Formula & Symmetry & Method & Bulk modulus [GPa] \\
\hline
NbAgCs$_2$Te$_4$ & Fddd & r2SCAN+rVV10 & 16 \\
AlNiTeO$_6$ & Pc & r2SCAN+U & 199 \\
Al$_5$Sb$_3$Te$_3$ & Cm & DFT-r2SCAN & 40 \\
V$_2$NH & R$\bar{3}$m & DFT-PBEsol & 271 \\
Tl$_2$Au$_4$Si & C2/m & DFT-r2SCAN & 65 \\
Cd$_2$PbO$_4$ & Pbam & DFT-r2SCAN & 137 \\
MnRb$_2$Cl$_6$ & Fm$\bar{3}$m & DFT-r2SCAN & 15 \\
Ag2HgGeS4 & Pc & r2SCAN+rVV10 & 59 \\
V$_3$Ti$_4$ & P2$_1$/m & DFT-r2SCAN & 112 \\
TlLaS2 & R-3m & r2SCAN+rVV10 & 46 \\
TiAmBa$_2$O$_6$ & P4/mmm & DFT-r2SCAN & 150 \\
Ba2CePtO6 & Fm-3m & DFT-r2SCAN & 153 \\